* C26H27NO4 (P1): HSE06 calculated band-gap energy 4.46 eV
* BaAgInF6 (P312): HSE06 calculated band-gap energy 4.41 eV